Calculated properties

At the HSE06 level, an aluminum–vacancy defect pair (Al<sub>Ti</sub>–v<sub>O</sub>) in anatase titanium dioxide in I4<sub>1</sub>/amd (energetically preferred configuration in each charge state) (remark: an unsure charge correction; the supercell may bias an open shell's anisotropy; not checked against measurements) shows a change in formation energy at a hydrostatic volume change of +1.5% (charge +2, Fermi level at the valence band top) of -145 meV, a change in formation energy at +2% biaxial strain in the (001) plane (charge +2, Fermi level at the valence band top) of -150 meV and a change in formation energy at +1% strain under uniaxial stress along [100] in the most favourable orientation (charge +2, Fermi level at the valence band top) of -98 meV.